DFT-r2SCAN run on La3PbC [R-3m], Al substituting for Pb, 1 in 7 finished: average DOS within approximately ±0.4 eV of the Fermi level = 0.498 states/eV per atom
mBEEF run on Ti₂ZrScP₂ [I4mm] finished: average DOS within approximately ±0.4 eV of the Fermi level = 0.716 states/eV per atom
DFT-HSE06 run on Al₂Pd₅ [C2/c], Ag dopant on a Pd site (12-fold site), on 1 of 20 sublattice sites finished: average DOS within approximately ±0.4 eV of the Fermi level = 0.264 states/eV per atom
DFT (LDA) run on Nb2SnReSe8 [Cm] finished: average DOS within approximately ±0.4 eV of the Fermi level = 0.418 states/eV per atom
DFT-HSE06 run on BiSn₄AsP [P2₁/m] finished: average DOS within approximately ±0.4 eV of the Fermi level = 0.330 states/eV per atom
DFT-r2SCAN run on Ni₁₁HfP [C2/m], neutral Ni vacancy (next to 10 Ni), 26 atoms/cell (remark: doubtful: the cells may be in different spin or electronic states, so their differences needn't come from the stated change) finished: average DOS within approximately ±0.4 eV of the Fermi level = 0.987 states/eV per atom, spin polarization ratio near the Fermi energy = -47.63 %, largest single-site spin moment (m_max) = 0.701 Bohr magnetons
DFT-PBEsol run on Ni₄PtCo₂Fe [P4/mmm], Pd dopant on a Pt site, on 1 of 4 sublattice sites finished: average DOS within approximately ±0.4 eV of the Fermi level = 1.155 states/eV per atom, spin polarization ratio near the Fermi energy = -60.37 %, total spin magnetic moment of the cell = 36.94 Bohr magnetons, largest single-site spin moment (m_max) = 2.789 Bohr magnetons
DFT-r2SCAN run on Ga₅NiSc [P4/mmm], neutral Ni vacancy, 28 atoms/cell finished: average DOS within approximately ±0.4 eV of the Fermi level = 0.337 states/eV per atom
HISS run on Mg6InAl [P4/mmm], neutral In vacancy, 32-atom cell finished: average DOS within approximately ±0.4 eV of the Fermi level = 0.331 states/eV per atom
DFT-r2SCAN run on Cu₄LaP₃ [P4/mmm], neutral Cu vacancy, 32 atoms/cell finished: average DOS within approximately ±0.4 eV of the Fermi level = 0.372 states/eV per atom
DFT-PBEsol run on NiCoMo₂Ti₄ [I4/mmm] finished: average DOS within approximately ±0.4 eV of the Fermi level = 0.918 states/eV per atom, Voigt–Reuss–Hill shear modulus = 53.23 GPa, E_Hill = 145.5 GPa, maximum phonon frequency at Γ (simulation cell) = 309.3 cm-1, ΔH_mix relative to Ti₂MoNi (P4/mmm) and Ti₂MoCo (P4/mmm) = 1.949 meV atom⁻¹, Poisson's ratio νH in the Hill approximation = 0.367
DFT-HSE06 run on Ta₈Sc [I4/mmm] finished: average DOS within approximately ±0.4 eV of the Fermi level = 1.114 states/eV per atom